Simulation summary

Q: What does r²SCAN+rVV10 give for Bi3InTe6 in R-3m?
A: The calculated band gap is 0.00 eV.

Q: What does DFT-r2SCAN give for the (001) surface of Er3Co2Ga9 in Immm?
A: The r2SCAN-calculated energy of nondissociative adsorption of H$_{2}$O is -0.97 eV.

Q: What does DFT-r2SCAN give for trigonal SnCo$_{3}$Ti$_{2}$ (10$\bar{1}$0) in No. 164?
A: The work function φ is 4.03 eV.

Q: What does DFT-r2SCAN give for a Co interstitial (Co$_\text{i}$) in tetragonal SnHg$_{2}$SiP$_{4}$ in No. 82 (remark: may include the filling of a band)?
A: The single-atom cobalt binding energy in the host is -1.73 eV.

Task: estimate the r²SCAN+rVV10 result for ruarsite (RuAsS).
Answer: compression modulus 171 GPa

Q: What does DFT-r2SCAN give for hexagonal AlNi$_{2}$Ca in No. 194?
A: The compression modulus is 69 GPa.

Q: What does the study of adsorption in HSE06+D4 (starting from r²SCAN's structures) give for the (110) surface of LiNiSbO4 in P4122 (slab: large)?
A: The OH adsorption energy (HSE06+D4) is 0.58 eV.

Task: estimate the RPBE result for orthorhombic IrScAs (100) in No. 62.
Answer: RPBE adsorption energy of CO -1.10 eV

Task: estimate the r²SCAN+U result for rhombohedral CoSnB$_{2}$O$_{6}$ in No. 148.
Answer: crystallographic density D$_{x}$ 5.08 g/cm3 and energy above the convex hull of competing phases -5 meV per atom

Task: estimate the DFT-r2SCAN result for monoclinic Ti$_{6}$C$_{5}$F in No. 12.
Answer: crystallographic density D$_{x}$ 4.87 g/cm3, cohesion energy 6.86 eV per atom and total density of states (TDOS) at E$_{F}$ 0.323 per eV per atom

Q: What does r²SCAN+rVV10 give for tetragonal Ir$_{2}$Ti$_{2}$Ca (101) in No. 139?
A: The work function φ is 3.05 eV.

Q: What does r²SCAN+rVV10 give for the (10-10) surface of Zr3Pd4 in R-3?
A: The E$_{surf}$ is 1.91 J m⁻².